Calculated properties

r2SCAN+rVV10 predicts that trigonal AsCl6KRb (P312, No. 149) has an E_above_hull of 117 meV atom⁻¹, a crystal binding energy relative to isolated atoms of 2.79 eV atom⁻¹ and a density of 2.32 g cm⁻³.